Computed values

At the r²SCAN level, Pu₂Pa₂S₇ (Cm) shows a hull distance of 32 meV per atom, a cohesion energy of 5.65 eV per atom and a theoretical density of 8.04 g/cc. According to r²SCAN, OsSrF₆ (P1̄) (remark: Some of its fitted couplings may be false, so none of these values can be relied on) has a mean Os spin moment together with the spin it induces in its surroundings of 2 μ_B.